First-principles data

[DFT (r2SCAN)] Sr₃Fe₂O₅ (space group Immm): Wulff shape elongation = 1.014, flatness of the equilibrium crystal habit = 1.16, surface area fraction of the dominant form on the equilibrium crystal shape = 39 %, weighted surface energy of the Wulff shape = 0.85 J m⁻², nanoparticle formation energy (size 5 nm) = -2.289 eV/atom, sphericity of the Wulff shape = 0.88
[DFT (r2SCAN)] W2NiB2 (space group Immm), (121) surface, no spin: surface energy γ = 3.32 J m⁻²
[DFT (r2SCAN)] Y2Ge2O7 (space group P21/m): shear modulus G = 53 GPa, Young's modulus = 135 GPa
[DFT (r2SCAN)] Sc5ZrC4 (space group C2/m), (131) surface: surface energy γ = 1.31 J m⁻²
[r2SCAN+rVV10] MgHfO₃ (space group R3̄): shear modulus G = 84 GPa, Young's modulus = 215 GPa
[DFT (r2SCAN)] Co₂FeAl (space group Fm3̄m): ρ = 7.36 g/cm^3, formation energy ΔEcp relative to the most competing phases = -8 meV/atom, energy of cohesion = 4.82 eV/atom, DOS at the Fermi level = 0.23 per eV per atom
[DD-RSH-CAM with spin-orbit coupling] Zn₂SnSiP₄ (space group I4̄): calculated Eg = 2.01 eV
[DFT (r2SCAN)] Ca₃La₄O₉ (space group Cc): magnetization M = 0.00 μ_B/atom
[DFT (r2SCAN)] Fe₅Pt (space group Cmmm): lowest energy change on exchanging the positions of two dissimilar atoms = 0.16 eV
[r2SCAN+rVV10] Y₂PtSe (space group R3̄m), (101̄4) surface: surface energy γ = 0.95 J m⁻²
[DFT (r2SCAN)] ThMn₃Al₂ (space group P6/mmm): calculated Eg = 0.00 eV
[DFT (r2SCAN)] ScInTe₃ (space group Fddd): magnetization M = 0.00 μ_B/atom
[DFT (PBEsol)] KPbVO₄ (space group Pnma), neutral Va_{O} center: change in net magnetic moment per vacancy = 0.00 μ_B
[HSE06 with spin-orbit coupling where it matters, at 300 K] CaAl₂O₄ (space group P2₁/m): m*_DOS,e (HSE06) = 0.75 m0
[DFT (r2SCAN)] Ca₄Ni₃(CN)₂C (space group C2/m): ρ = 3.74 g/cm^3, formation energy ΔEcp relative to the most competing phases = 72 meV/atom, energy of cohesion = 5.02 eV/atom, DOS at the Fermi level = 0.40 per eV per atom
[DFT (r2SCAN)] ZrIrAs (space group Pnma): magnetization M = 0.00 μ_B/atom
[HSE06+D3] Hg₃SnO₂F₆ (space group P3̄m1): magnetization M = 0.00 μ_B/atom
[the study of a defect (r2SCAN, against HSE06's band edges, with one trapped carrier's self-interaction removed)] CuIn₅S₈ thiospinel, P_{S} center: E_form (mid-gap Fermi level, growth conditions favoring the defect) = 1.36 eV
[DFT (r2SCAN)] SrReN₃ (space group C2/c), (010) surface: surface energy γ = 0.67 J m⁻²
[r2SCAN+rVV10] MgAl₂Po₄ (space group P3̄m1): magnetization M = 0.00 μ_B/atom
[DFT (r2SCAN)] CrO₃ (space group Ama2): magnetization M = 0.00 μ_B/atom
[DFT (r2SCAN)] DyHg3 (space group P63/mmc), (0001) surface: work function Φ = 3.88 eV
[DFT (r2SCAN)] Y2NiSi (space group P21/m): formation energy = -0.67 eV/atom
[DFT (r2SCAN)] Zr3CuN (space group Cmcm), (011) surface: surface energy γ = 1.92 J m⁻²